Computed values

amorphous Ge49Te51
functional: r²SCAN
remark: a learned potential made the glass
static k value: 29.006

amorphous Zr54Al46 oxynitride with 31% N
functional: r²SCAN
remark: a learned potential made the glass
static k value: 20.717